| compound | symmetry | system | functional | remark | result |
|---|---|---|---|---|---|
| orthorhombic Ga1 In1 Mg2 Sr1 | Fmm2, No. 42 | - | LDA | - | density of states within about 0.4 eV of the Fermi level 0.483 states/eV per atom |
| orthorhombic Cu2 In1 | Cmcm, No. 63 | at a pressure of 4 GPa | PET-MAD-S 1.6 (machine-learned potential) | - | volume 14.3 Å³/atom |
| MgCdSe2 | P4/mmm | - | HSE06 | without LO-TO splitting | highest zone-center phonon 172 cm-1 |
| monoclinic Cs2 Mo1 O2 S2 | C2/c, No. 15 | - | HSE06 | - | calculated band gap 3.37 eV |